We ran HSE06 hybrid DFT on Cl in an interstitial position (Cl_i) in anatase (TiO2) (remark: a lower state may be missing; the host's gap is unsure; this method missed its lab check) and found that its transition level ε(+1/+3) measured from the VBM is 1.98 eV, its transition level ε(+1/+3) measured down from the CBM is 1.70 eV, its transition level ε(−1/+1) measured from the VBM is 2.43 eV and its transition level ε(−1/+1) measured down from the CBM is 1.26 eV. We ran r²SCAN+rVV10 on an isolated slab with 6 metal-atom layers built from bulk P42/nmc Hf0.5Zr0.5O2 in the (110) orientation (indexed on a 3.6 × 3.6 × 5.2 Å cell, Hf and Zr in alternate planes, bare) (remark: not checked against measurements; it may have no barrier to the lower form; only metastable) and found that its surface energy (mean of both faces) is 2.19 J/m², its excess energy over the monoclinic bulk crystal (space group P21/c) is 693.1 meV per cation, its excess energy over the most stable geometry identified for the same slab is 175 meV per cation and its absolute vacuum-level difference between the two surfaces is 0.01 eV. When the gas-phase dissociation Hf(MeCp)2Me → Hf(MeCp)2 + CH3 is calculated with PBE0-D3(BJ)//ωB97X-D3(BJ) (remark: not checked against measurements; a ground state's spin is unsure), the 0 K bond dissociation energy is 3.17 eV. We ran DLPNO-CCSD(T)/CBS//B3LYP-D4 plus ωB97M-V/SMD solvation on the cleavage of the Si–N bond of the silicon nitride cluster model Si(NH2)2(OH)-NHSiH3 by H3PO4 in aqueous solution (3 further explicit waters, etchant at 1 mol/L, associative path) (remark: this method missed its lab check) and found that its free energy of the product complex with respect to the isolated reactants at 25 °C is -87.3 kJ mol⁻¹. When cubic In2O3 (space group Ia-3) in which Ti replaces 3.12% of the In atoms (9.5×10²⁰ cm⁻³) (periodic array of neutral dopants, site beside 6 O, at the undoped r2SCAN lattice, site symmetry 2, no spin-orbit coupling) is calculated with TASK on r²SCAN geometries (remark: not checked against measurements; another form is close in energy, and other methods may prefer it), the Fermi energy measured from the bottom of the conduction band for rigid filling of the undoped host bands with as many electrons is 1.110 eV and the density of states at EF with the host bands unperturbed and EF shifted to give the same electron concentration is 1.6e+21 per eV per cm³. When the gas-phase dissociative ionization e⁻ + Al(CH2tBu)Cl2 → AlCl2⁺ + CH2tBu + 2 e⁻ is calculated with r²SCAN-D4//ωB97X-D3(BJ) (remark: not checked against measurements), the 0 K thermochemical limit for the reaction is 11.09 eV. We ran r²SCAN-D4//ωB97X-D3(BJ) on the dissociative attachment of a free electron to InFBr2 (gas phase, products InBr2⁻ and F) (remark: not checked against measurements) and found that its 0 K thermochemical limit for the reaction is 1.21 eV. We ran DD-RSH-CAM on a substitutional C impurity at the Ga site (C_Ga) in cubic GaP and found that its closest carbon–phosphorus distance, charge state -2 is 1.81 Å and its off-centre displacement of the C atom at charge -2 is 0.88 Å. When the reaction Si-C + H2O → Si-OH + H-C of one molecule with one Si-C bond in a-SiCN:H with 21 at.% H (modeled as Si46N32C26H28) (at one 1.92 Å bond picked for a low transition state, with the attacked Si bonded to 2 N and 2 C, and the leaving C to 1 H and 3 Si at angles of 84°, 111° and 113° to the bond) is calculated with r²SCAN+rVV10 (remark: this method missed its lab check on reaction energies; the glass is a bond-switching model; this glass's gap and easiest reactions may be those of defects; counted from a lower form of the glass), the ΔG_rxn (25 °C, each gas at 1 bar) is -1.11 eV, the ΔG_rxn (400 °C, each gas at 1 bar) is -0.45 eV and the ΔG_rxn (900 °C, each gas at 1 bar) is 0.42 eV. We ran transition-state theory on optB88-vdW//r²SCAN+rVV10 on the reaction O-H* + HfCp(OMe)3 → O-Hf(C5H5)(OMe)2* + MeOH (HfCp(OMe)3 = (cyclopentadienyl)trimethoxohafnium) at a full inhibitor layer of acetic acid (bound by AcOH + OH* → C2H3O2* + H2O; 3.4 per nm²) on amorphous SiO2 with 4.1×10¹⁴ OH/cm² (1.45 nm² cell, gas at 10 Pa) (remark: not checked against measurements; one patch of a glass that a learned potential made; the slab has a lower form; with estimated vibrations) and found that its Arrhenius activation energy of the surface reaction starting from the adsorbed state at 250 °C is 0.52 eV, its log10 k_fwd (k_fwd in s⁻¹, adsorbed reactant) at 250 °C is 8.1, its log10 kr (reverse reaction, kr in s⁻¹) at 250 °C is 10.5 and its log10 of the fraction of impinging molecules that react at 250 °C is -5.8. We ran rev-vdW-DF2//r²SCAN+rVV10 on the reaction O(surface) + Br2(g) → 2 Br(surface) + 1/2 O2(g) on rearranged form of bare β-Ga2O3(010), after replacing 2.9 O per nm² by 2 Br each (1.37 nm² cell) (remark: not checked against measurements; a rebuilt layer, which a real surface needn't reach) and found that its average ΔE of reaction over the coverage range from zero to the present coverage is -0.87 eV. When Zn-for-Ta substitution in amorphous TaC (mean over sites) is calculated with r2SCAN meta-GGA (remark: not checked against measurements; a learned potential made the glass; only 1 site gave a value; sites were chosen for an easy hop of the host's atom), the Em into a neighbouring V_Ta is 1.08 eV. When an antiparallel bilayer of InSe in AbbA CbbC stacking (sites lettered from the bottom, anions in capitals) is calculated with r²SCAN+rVV10, the interlayer distance between facing atomic planes is 3.097 Å, the interlayer shear mode of rigid layers is 13.0 cm⁻¹ and the rigid-layer breathing mode frequency is 21.6 cm⁻¹. We ran PBEsol on r²SCAN geometries on Hg substituting for Zn at an IDB*-type inversion domain boundary on (10-10) in ZnO (P6_3mc) (charge 0) (remark: not checked against measurements) and found that its E_seg at the site nearest the fault plane, negative for binding is -0.085 eV. We ran RPBE on rescaled r²SCAN geometries on an unsupported nanowire of diameter 0.75 nm with its axis along [100], made of TiSi2 (Fddd) (with a the shortest axis and c the longest, 15 atoms per repeat, as Ti5Si10, 300 K, current along the wire) (remark: not checked against measurements; partly reconstructed from the ideal cut) and found that its ballistic electrical conductance for a chemical potential shift of -0.2 eV is 2.34 G₀, its ballistic electrical conductance for a chemical potential shift of -0.1 eV is 2.70 G₀, its ballistic electrical conductance for a chemical potential shift of +0.1 eV is 1.29 G₀ and its ballistic electrical conductance for a chemical potential shift of +0.2 eV is 1.39 G₀. We ran rev-vdW-DF2//r²SCAN+rVV10 on the reaction La* + F* + SiCl4(g) → LaCl* + SiFCl3(g) at a top La atom (originally bonded to 9 F) on LaF3(0001) (1.33 nm² cell) (remark: not checked against measurements) and found that its ΔE_uptake of the ligand is -0.58 eV. When a surface Ru atom (bonded to O and 9 Ru, and to Cl of the adsorbate; 1.1 Å below the adsorbate-free surface's top heavy atom; one of 3 alike) beside the adsorbed product of the step TiCl4 → TiCl3* + Cl* on (2×2)-O_hcp/Ru(0001) at θ_O = 0.25 (coverage 0.99 per nm²) is calculated with r²SCAN ΔSCF on r²SCAN+rVV10 geometries (remark: its lab check passed, but had no case like this; the product may have lower forms), the Ru 3d5/2 BE (vs. EF, one-point calibration to experiment) is 280.21 eV, the Ru 3d5/2 chemical shift referenced to the substrate's own Ru 3d5/2 line is 0.21 eV, the initial-state contribution to the Ru 3d5/2 core-level shift relative to the substrate peak is 0.28 eV and the ΔBE_final(Ru 3d5/2) vs. substrate peak is -0.07 eV. We ran TASK on rock-salt LuS (Fm-3m) (remark: not checked against measurements) and found that its resistivity–mean free path product, constant-λ approximation is 9.39 ×10⁻¹⁶ Ω m². We ran DD-PBE0 on r²SCAN+rVV10 geometries on perovskite BaSnO3 ((111) film at +2% biaxial strain, space group R-3m) (remark: not checked against measurements; functionals give different space groups) and found that its theoretical band gap is 2.36 eV. When gaseous W(CO)4(NCMe) (name: (acetonitrile)tetracarbonyltungsten) is calculated with binary-encounter-Bethe (BEB) theory on Hartree-Fock orbitals with an ωB97M-V threshold (remark: not checked against measurements; its ionization threshold is unsure; Hartree-Fock's electronic state may differ from DFT's), the total electron-impact ionization cross section at 8 eV is 0.544 Å², the total electron-impact ionization cross section at 10 eV is 2.01 Å², the total electron-impact ionization cross section at 12 eV is 3.29 Å², the total electron-impact ionization cross section at 15 eV is 4.80 Å², the total electron-impact ionization cross section at 20 eV is 8.39 Å² and the total electron-impact ionization cross section at 30 eV is 15.1 Å². When the antiphase boundary on (1 1 1) with displacement vector 1/2[1 -1 0] in L12 Al3Sc is calculated with LAK + Landauer transport (remark: the same calculation in r2SCAN missed its lab check on pure metals' clean boundaries), the RA product is 1.15 fΩ m², the electron reflection coefficient R (mean) is 38.5 % and the Landauer conductance divided by cross-sectional area is 0.3351 ×10¹⁵ S/m². We ran r²SCAN-D4//ωB97X-D3(BJ) on the gas-phase dissociative ionization e⁻ + GeMeCl2 → GeMeCl⁺ + Cl + 2 e⁻ (remark: not checked against measurements) and found that its 0 K thermochemical limit for the reaction is 11.46 eV. We ran r2SCAN meta-GGA on a substitutional Pt impurity at the Al site (Pt_Al) in TiAl3 (I4/mmm) (the lowest of the inequivalent sites) (remark: not checked against measurements) and found that its solution energy of Pt relative to bulk Pt and bulk Al is -0.84 eV. When reacted Sn(NMe2)4 (split into C6H18N3Sn (on Ir) and C2H6N (on Ir)) on clean Ir(111) (coverage 0.98 per nm²) is calculated with r²SCAN on r²SCAN+rVV10 geometries (remark: other products may be lower), the work function of the adsorbate-covered surface is 3.48 eV. We ran r²SCAN + Boltzmann transport with a constant mean free path on CaSn (Cmcm) (r2SCAN structure, axes c < a < b) (remark: this method missed its lab check) and found that its 1/(e·abs(mean RH)) at 295 K is 0.848 ×10²² cm⁻³ and its μ_Hall/ℓ (T = 295 K, MFP ℓ in nm) is 2.32 cm2/V·s. When an H atom (neighbours Ga at 1.80 Å (which has 4 O), In at 1.96 Å (4 O); nearest O at 2.54 and 2.65 Å) at an O vacancy holding one H (charge +1; as H on metal; the missing O was bonded to 1 In, 1 Ga and 1 Zn; nearest metals Ga at 2.0 Å, In at 2.1 Å, Zn at 2.7 Å, In at 3.1 Å and Ga at 3.4 Å) in a-InGaZnO4 cooled at a rate of 270 × 10¹² K/s is calculated with r2SCAN meta-GGA (remark: such values missed their lab check, which had only other elements; a learned potential made the glass), the nuclear quadrupole coupling constant C_Q of ²H is 0.057 MHz and the quadrupolar asymmetry parameter ηQ is 0.17. We ran r2SCAN meta-GGA on an O vacancy with added 2 H near the interface of amorphous Al2O3 on β-Ga2O3(-201) (1.1 Å into the β-Ga2O3 from interface 1) (remark: one site in one model; the passivant doesn't stay bonded at the defect; this method missed its lab check) and found that its O-H bond length, charge state +4 is 0.973 Å, its harmonic O-H stretching-mode wavenumber (q = +4) is 3581 cm⁻¹, its fundamental O-H stretch frequency (anharmonic), charge state +4 is 3364 cm⁻¹, its harmonic O–²H stretching frequency, charge state +4 is 2607 cm⁻¹ and its anharmonic O-D stretching frequency, charge state +4 is 2492 cm⁻¹. We ran B3LYP-D4/C-PCM on the aqueous cleavage of the Si-O bond of SiF2-O in the ring SiF2O(SiH2O)3 (a cluster model of SiO2) by HF2⁻ (3 further explicit waters, etchant at 1 mol/L, associative path) (remark: this method missed its lab check) and found that its free energy rise between the two structures that determine the ωB97M-V barrier (25 °C) is 31.7 kJ mol⁻¹. We ran transition-state theory on ωB97M(2)//PBE0-D3(BJ) on the gas-phase reaction SiH3(OPh) → SiH2 + phenol (remark: not checked against measurements) and found that its log10(k∞/s⁻¹) at 200 °C is -22.9, its log10(k∞/s⁻¹) at 300 °C is -16.5 and its log10(k∞/s⁻¹) at 400 °C is -11.9. When interstitial fluorine atom at the 1/2⟨110⟩ edge dislocation in Al (Fm-3m) (Burgers vector 1/2⟨110⟩, line along ⟨112⟩, glide plane (111), one defect per 9.8 Å of line) is calculated with RPBE on PBEsol geometries (remark: the same calculation in r2SCAN missed its lab check), the binding energy to the dislocation (positive = attractive) is 0.67 eV. When the reaction O-[C6H11]* + Hf(NMe2)4 → O-Hf(NMe2)3* + [C6H11]NMe2 (Hf(NMe2)4 = tetrakis(dimethylamido)hafnium) at a full inhibitor layer of 3-hexyne (bound by hexyne + H* → C6H11*; 2.5 per nm²) on amorphous HfO2 with 6.7×10¹⁴ OH/cm² (1.19 nm² cell) is calculated with ωB97M-V//r²SCAN+rVV10 (remark: not checked against measurements; one patch of a glass that a learned potential made), the ΔE, separated reactants → adsorbed products is -1.08 eV. When the reaction Sr(CH3)* + F* → Sr vacancy + SrF(CH3)(g) at a top Sr atom (originally bonded to 7 F) on (111) SrF2 (1.29 nm² cell) is calculated with RPBE//r²SCAN+rVV10 (remark: not checked against measurements), the etch product desorption energy is 4.49 eV.